Calculations on Zn substituting for Li (site 2 of 2) in Li2CaHfF8 in I-4 (1 in 4) with DFT-HSE06 yield an a of 5.266 Å, a c-axis lattice parameter of 10.46 Å, a ⟨dNN⟩ (dopant site, 4-fold coordination) of 2.177 Å and a change in average atomic volume of 5.079 %. With DFT-r2SCAN, we obtain for Sn6Au3Pd in P3m1 a V/N of 23.6 Å³ per atom. With DFT (LDA), we obtain for a sheet of Hf3S5Te in P31m (2 ML) a conduction-band effective mass of 0.41 m0. With PET-OMAD-S (machine-learned potential), we obtain for Ga2Cu2ScCa in P-3m1 an incompressibility of 68 GPa. Calculations on BiSr3Ba3Sb2Cl3 in Cm with DFT-r2SCAN yield a density of 4.500 g/cm3, an average nearest-neighbour interatomic distance of 3.293 Å, an a of 8.498 Å, a b of 14.73 Å, a c-axis lattice parameter of 7.803 Å and a lattice angle β of the conventional cell of 111.2 degrees. Calculations on GaInP2 in Cm with DFT-r2SCAN yield a mean electronic dielectric constant ε∞ of 9.657 and a long-wavelength refractive index n∞ averaged over polarisation directions of 3.108. Calculations on Cu2UP2O10 in C2/m with DFT-PBEsol yield a maximum site-projected spin moment of 0.611 μ_B. Calculations on Nb(Zr) in a sheet of TiZrI4 (substitution level 1/6) with DFT-HSE06 (remark: doubtful) yield an IP of 4.37 eV. Calculations on the (100) surface plane of FeInCu2Se4 in I-42m (film thickness 5.6 Å) with DFT-PBEsol yield a magnetic moment per atom of 0.38 μ_B/atom. Calculations on Mn2Li14O9 in P-3 with N12 yield a maximum site-projected spin moment of 4.112 μ_B. With DFT (LDA), we obtain for Zn2SrRb2SeS3 in Cm a conduction-band effective mass of 0.24 m0. Calculations on the (100) surface plane of Sr3AsSb in Pmmn (film thickness 9.5 Å) with DFT-PBEsol yield a surface formation energy of 0.80 J m-2. With DFT (LDA), we obtain for Fe2Te in P-3m1 a V/N of 16.2 Å³ per atom. With DFT-HSE06, we obtain for the (10-10) surface plane of CrLiRb2I6 in P-3m1 (film thickness 13.6 Å) a magnetic moment per atom of 0.30 μ_B/atom. With DFT-PBEsol, we obtain for NbTa11Se48I4 in P2 a density of 6.318 g/cm3, an average nearest-neighbour interatomic distance of 2.488 Å, an a of 9.381 Å, a b of 19.05 Å, a c-axis lattice parameter of 9.387 Å and a lattice angle β of the conventional cell of 90.01 degrees. With r²SCANh, we obtain for Sc substituting for Ca in rock-salt CaO in Fm-3m (6.25% Sc) (remark: doubtful) a total spin moment ms of the cell of 0.250 μ_B and a maximum site-projected spin moment of 0.107 μ_B.